DFT results

orthorhombic Pd2Ge3 (Pnma) by DFT-PBEsol -> theoretical band gap 0.00 eV
tetragonal AlTl2F5 (I4mm) by vdW-DF3-opt1 -> theoretical band gap 4.27 eV